TaRhPtPd [I-4m2]; optPBE-vdW; volume 16 Å³/atom
In₂Al₄P₃As₃ [P3m1]; HSE06 hybrid DFT; theoretical band gap 2.1 eV